Simulation summary

an oxygen vacancy near the a-SiO₂/β-Ga₂O₃(2̄01) interface (3.1 Å from interface 2 in a-SiO₂, coordinated by 2 Si) was studied in HISS (remark: one site in one model; shallow levels aren't counted; includes a wider rearrangement of the stack; its rebonding leaves an atom further out short of a bond), where its preferred charge state for Fermi level at VBM (β-Ga₂O₃) equals 2 e and its most stable charge state q with Fermi level at the conduction-band minimum of β-Ga₂O₃ equals 0.00 e.